Q: What does a collision-limit estimate on PBE0-D3(BJ) give for the gas-phase reaction LaCp2(NEt2) → LaCp2 + NEt2 (remark: not checked against measurements)?
A: The maximum possible log10 k∞ at 200 °C, k∞ in s⁻¹ is -16.7, the maximum possible log10 k∞ at 300 °C, k∞ in s⁻¹ is -10.4 and the maximum possible log10 k∞ at 400 °C, k∞ in s⁻¹ is -6.0.

Task: estimate the a collision-limit estimate on r2SCAN-D4//PBE0-D3(BJ) result for the gas-phase reaction ReCp(CO)2(NH3) → ReCp(CO)(NH3) + CO (remark: not checked against measurements).
Answer: maximum possible log10 k∞ at 200 °C, k∞ in s⁻¹ -14.5, maximum possible log10 k∞ at 300 °C, k∞ in s⁻¹ -8.8 and maximum possible log10 k∞ at 400 °C, k∞ in s⁻¹ -4.8

Q: What does a collision-limit estimate on r2SCAN-D4//PBE0-D3(BJ) give for the gas-phase reaction GaCl(OiPr)2 → GaCl(OiPr) + OiPr (remark: not checked against measurements)?
A: The maximum possible log10 k∞ at 200 °C, k∞ in s⁻¹ is -18.0, the maximum possible log10 k∞ at 300 °C, k∞ in s⁻¹ is -11.3 and the maximum possible log10 k∞ at 400 °C, k∞ in s⁻¹ is -6.7.

Q: What does a collision-limit estimate on ωB97M-V//PBE0-D3(BJ) give for the gas-phase reaction RuH2(PF3)4 → RuH2(PF3)3 + PF3 (remark: not checked against measurements)?
A: The maximum possible log10 k∞ at 200 °C, k∞ in s⁻¹ is -1.4, the maximum possible log10 k∞ at 300 °C, k∞ in s⁻¹ is 2.2 and the maximum possible log10 k∞ at 400 °C, k∞ in s⁻¹ is 4.6.

Q: What does a collision-limit estimate on ωB97M-V//PBE0-D3(BJ) give for the gas-phase reaction Zn(iBu)2 → Zn(iBu) + iBu (remark: not checked against measurements)?
A: The maximum possible log10 k∞ at 200 °C, k∞ in s⁻¹ is -11.5, the maximum possible log10 k∞ at 300 °C, k∞ in s⁻¹ is -5.9 and the maximum possible log10 k∞ at 400 °C, k∞ in s⁻¹ is -1.9.

Q: What does a collision-limit estimate on ωB97M-V//PBE0-D3(BJ) give for the gas-phase reaction TiH2 → TiH + H (remark: not checked against measurements)?
A: The maximum possible log10 k∞ at 200 °C, k∞ in s⁻¹ is -13.9, the maximum possible log10 k∞ at 300 °C, k∞ in s⁻¹ is -8.7 and the maximum possible log10 k∞ at 400 °C, k∞ in s⁻¹ is -5.1.

Task: estimate the a collision-limit estimate on CCSD(T)//PBE0-D3(BJ) result for the gas-phase reaction AlEt2Cl → AlEtCl + Et (remark: not checked against measurements).
Answer: maximum possible log10 k∞ at 200 °C, k∞ in s⁻¹ -15.1, maximum possible log10 k∞ at 300 °C, k∞ in s⁻¹ -8.9 and maximum possible log10 k∞ at 400 °C, k∞ in s⁻¹ -4.6

Q: What does a collision-limit estimate on ωB97M-V//PBE0-D3(BJ) give for the gas-phase reaction Cr(CO)5(py) → Cr(CO)4(py) + CO (py: pyridine) (remark: not checked against measurements)?
A: The maximum possible log10 k∞ at 200 °C, k∞ in s⁻¹ is 3.3, the maximum possible log10 k∞ at 300 °C, k∞ in s⁻¹ is 6.0 and the maximum possible log10 k∞ at 400 °C, k∞ in s⁻¹ is 7.9.